Crystal & Space group & Case & Functional & Remark & Calculated widest gap near the Fermi level [eV] & Calculated gap between filled and empty levels [eV] \\
\hline
Sr$_2$LaInTe$_4$ & P2/m, monoclinic & neutral Te vacancy (next to 1 In, 2 La and 3 Sr), 32-atom cell & DFT-r2SCAN & doubtful: the moment doesn't fit the electron count, so bands are partly filled on this k-mesh & 0.262 & 0.000 \\